DFT results

HSE06 with spin–orbit coupling predicts that holes in CaPo in Fm-3m has a highest power factor over relaxation time (300 K) of 3.9 ×10¹⁰ W/(m K² s), a highest power factor over relaxation time (600 K) of 11 ×10¹⁰ W/(m K² s) and a highest power factor over relaxation time (900 K) of 19 ×10¹⁰ W/(m K² s).